Calculated properties

Calculations on Ba2Bi3PbSb2 (space group Cmmm) with optB86b-vdW yield a ρ_calc of 8.68 g/cc, a decomposition energy ΔEd (compound minus competing phases) of 51 meV atom⁻¹ and a density of states at the Fermi level of 0.68 per eV per atom. With r2SCAN0, we obtain for BeCl2 (space group I213) a computed Eg^dir of 9.08 eV, a ρ_calc of 1.67 g/cc and a decomposition energy ΔEd (compound minus competing phases) of 15 meV atom⁻¹. Measurements on BeCl2 (α' (metastable, orthorhombic body-centred, SiS2 type), Ibam) find a density of 1.899 g/cm³. With r²SCAN, we obtain for Gd4LiN3O2 (space group C2/m) a highest magnetic moment on any atom of 6.86 μ_B, a volume magnetization μ0M of 0.00 T and an energy of the lowest non-ferromagnetic order relative to the ferromagnetic state of -2 meV per magnetic atom. Calculations on HfNi2O4 (space group Fd-3m) with r2SCAN+U yield a magnetic moment of 0.6 μ_B/atom. With r²SCAN, we obtain for NaEuHf2O6 (space group Cmmm) an E_form of -3.3 eV per atom. With r2SCAN+rVV10, we obtain for 6R-CaSi2 (space group R-3m) a ρ_calc of 2.46 g/cc, a decomposition energy ΔEd (compound minus competing phases) of -16 meV atom⁻¹, an E_coh per atom of 4.39 eV per atom and a density of states at the Fermi level of 0.15 per eV per atom. Measurements on CaSi2 (R-3m) find a density of 2.5 g/cm³ (298 K). Calculations on Ag2Cl7Na5 (space group I4/mmm) with r2SCAN+rVV10 yield a computed dE_g/d ln V of 0.17 eV, a dE_g/dP of -4.8 meV per GPa and a computed direct-gap volume deformation potential aV of -2.37 eV. Calculations on ordered Mg0.25Hg0.75Se (space group P-4m2) with r2SCAN+rVV10 yield an average volume per atom of 28 Å^3/atom.